Calculated properties

| crystal | case | method | remark | result |
|---|---|---|---|---|
| a-In–Ga–Zn–O with cation ratio In:Ga:Zn = 1:3:6 | O atom (bonded to 4 Zn; 3.35 Å from the defect) at an O vacancy holding one H (charge -1; as H on metal; the missing O was bonded to 1 In, 1 Ga and 2 Zn; nearest metals Zn at 1.5 Å, Ga at 1.7 Å, Zn at 2.0 Å, In at 2.6 Å and Ga at 3.5 Å) | LAK on r2SCAN geometries | such values missed their lab check; a learned potential made the glass; metals trap two of the electrons, and in HSE06 such forms are almost never as stable as charge +1 | quadrupole coupling C_Q of ¹⁷O 1.52 MHz |
| the gas-phase protolysis MoF5 + HN(CH3)2 → Mo(N(CH3)2)F4 + HF | - | transition-state theory with Eckart tunneling on PW6B95-D3(BJ)//ωB97X-D3(BJ) | the same calculation in ωB97M-V missed its lab check on rates; overstated, as the saddle lies below the reactants | log10 of the rate constant in cm³ molecule⁻¹ s⁻¹ (100 °C, high-pressure limit) -13.8; log10 of the rate constant in cm³ molecule⁻¹ s⁻¹ (200 °C, high-pressure limit) -14.0; log10 of the rate constant in cm³ molecule⁻¹ s⁻¹ (300 °C, high-pressure limit) -14.1; log10 of the rate constant in cm³ molecule⁻¹ s⁻¹ (400 °C, high-pressure limit) -14.1 |